r²SCAN+rVV10 gives an isolated NH3 molecule on unsupported graphene with a V6 pore (one hexagon removed) lined by 6 O atoms in place of C (permeation TS) a maximum guest harmonic frequency in the rigid-sheet approximation of 3691 cm⁻¹, a wavenumber of the guest's 2nd highest vibration in the harmonic approximation (sheet immobilised) of 3688 cm⁻¹, a harmonic wavenumber ν̃ of the 3rd highest guest mode (rigid sheet) of 3564 cm⁻¹, a guest harmonic frequency ω (4th highest mode, fixed sheet) of 1663 cm⁻¹, a guest harmonic frequency ω (5th highest mode, fixed sheet) of 1658 cm⁻¹ and a guest harmonic frequency ω (6th highest mode, fixed sheet) of 982 cm⁻¹. r²SCAN+rVV10 gives one CO2 molecule on free-standing monolayer h-BN with a triangular nine-atom hole (six B and three N) whose 9 rim atoms each carry one H (permeation TS) a maximum guest harmonic frequency in the rigid-sheet approximation of 2408 cm⁻¹, a wavenumber of the guest's 2nd highest vibration in the harmonic approximation (sheet immobilised) of 1348 cm⁻¹, a harmonic wavenumber ν̃ of the 3rd highest guest mode (rigid sheet) of 643 cm⁻¹ and a guest harmonic frequency ω (4th highest mode, fixed sheet) of 616 cm⁻¹.